DFT results

| crystal | system | functional | smallest-magnitude principal value of the ¹³C hyperfine tensor [MHz] | intermediate-magnitude principal value of the ¹³C hyperfine tensor [MHz] | largest-magnitude principal value of the ¹³C hyperfine tensor [MHz] | core polarisation term of the ¹³C isotropic HFCC [MHz] |
|---|---|---|---|---|---|---|
| 4H-SiC | N_i-O_i associate, 4H polytype, charge +2, spin 1/2, about Cs symmetry, nucleus: C with 1 N at 1.43 Å, 1 O at 1.43 Å and 2 Si at 1.90 Å, 1.43 Å from the atom with the most spin | DFT-HSE06 | 12.3 | -23.1 | -26.0 | -12.1 |